DFT results

Crystal & Symmetry & Case & Method & Remark & net spin moment [Bohr magnetons per atom] \\
\hline
orthorhombic CuGeO$_{3}$ & - & +0.5% equibiaxial strain in (001) & vdW-DF2 & not the ground state & 0.02 \\
AgCuAsO$_{4}$ & I-4 & shear strain of +3% between the [100] and [001] directions & rev-vdW-DF2 & - & 0.14 \\
MnTe & Cmc21 & +2.4% uniaxial strain along [100], other dimensions held & PBEsol+SOC & - & 0.00 \\
Sr$_{2}$MnO$_{3}$ & Immm & +0.5% [010] uniaxial strain & HSE & doubtful: the k-mesh, or the interpolation on it, may be too coarse & 0.61 \\